When SiCl<sub>4</sub> on amorphous SiO<sub>2</sub> with 4.1 OH/nm² (molecular adsorption, coverage 0.69 nm⁻²) is calculated with r2SCAN+rVV10 (remark: this method missed its lab check; one small patch, and a learned potential made the glass; the surface is metastable, as it has a lower form), the adsorption energy E<sub>ads</sub> (negative = exothermic) is -0.60 eV.

When CF<sub>2</sub>/Si(100)-(2×1)-Cl (one Cl bonded to each dimer atom) (molecular adsorption, coverage 0.85 nm⁻²) is calculated with RPA@PBEsol//r2SCAN+rVV10 (remark: not checked against measurements; at best metastable, as a reacted form is lower in r2SCAN+rVV10), the adsorption energy E<sub>ads</sub> (negative = exothermic) is -0.08 eV.

When the Ru(PF<sub>3</sub>)<sub>5</sub>/Ru(0001) adsorption system is calculated with rev-vdW-DF2 (remark: this method missed its lab check), the E<sub>ads</sub> (negative if bound) is -0.51 eV and the formation energy relative to Ru(s), HF(g), PH<sub>3</sub>(g) and H<sub>2</sub>(g) is -9.81 eV.

We ran rev-vdW-DF2//r2SCAN+rVV10 on atomic H adsorbed on chlorinated monoclinic HfO2(-111), with 2.3 terminal Cl and 6.9 bridging Cl per nm² (adsorbate density 0.76 nm^-2) (remark: not checked against measurements) and found that its adsorption energy E<sub>ads</sub> (negative = exothermic) is -1.05 eV and its E<sub>ads</sub> (vs. ½ H<sub>2</sub>) is 1.38 eV.

We ran rev-vdW-DF2//r2SCAN+rVV10 on AlI<sub>3</sub> adsorbed on the hydroxylated α-Al<sub>2</sub>O<sub>3</sub> (0001) surface (15.3 bridging OH nm⁻²) (molecular adsorption, coverage 0.73 nm⁻²) (remark: not checked against measurements; counts from the monomer, though the vapour can be largely dimers) and found that its adsorption energy E<sub>ads</sub> (negative = exothermic) is -2.75 eV.